DFT results

We ran r²SCAN+rVV10 on Ba2ZnBiP (P21/m) and found that its gap slope with pressure is -37.1 meV/GPa, its calculated gap slope with log volume is 1.16 eV, its calculated least direct gap slope with log volume is 1.52 eV and its hydrostatic bulk modulus is 31.1 GPa.
When Sc2ZnAl3 (R-3m) is calculated with r2SCAN, the magnetic moment is 0.07 μB/atom.
We ran r²SCAN+SOC on Ti2NbMo (F-43m) and found that its spin magnetisation is 0.37 T.
When FePd14Pt (Amm2) is calculated with r2SCAN, the mean Bader basin volume (Fe) is 10.6 Å³, the mean Bader basin volume (Pd) is 15.0 Å³ and the mean Bader basin volume (Pt) is 17.2 Å³.